Simulation summary

low-density amorphous InGaZnO₄ (5.24 g/cm³), O atom (bonded to 1 In and 2 Ga; 2.89 Å from the defect) at an O vacancy holding two H (charge 0; as two H on metals; the missing O was bonded to 1 In, 1 Ga and 1 Zn; nearest metals Ga at 1.7 Å, Zn at 1.8 Å, In at 2.7 Å, Zn at 2.8 Å and In at 3.5 Å); r2SCAN (remark: such values missed their lab check; a learned potential made the glass); ¹⁷O quadrupole coupling constant (C_Q) 5.16 MHz; asymmetry parameter η of the electric field gradient tensor 0.60